non-crystalline SiO2 bearing 4.1 fluorine atoms per nm², etch step (*O)2SiF2 + FNO(g) → (*O)SiF3 + *ONO (FNO breaking the Si-O back bond; once the site has reacted with 1 HF), at the Si that starts bonded to F at 1.56, F at 1.57, O at 1.60 and O at 1.60 Å, whose 1.60 Å bond breaks, 1.45 nm² cell by RPBE//r²SCAN+rVV10 (remark: not checked against measurements; one patch of a glass that a learned potential made; one site of one small amorphous model; the surface is metastable, as it has a lower form) -> adsorption energy before reaction (negative if bound) 0.20 eV, reaction energy (from the separated reactants to the product) 0.65 eV, reaction energy (from the separated reactants to the product, at the best site found) 0.33 eV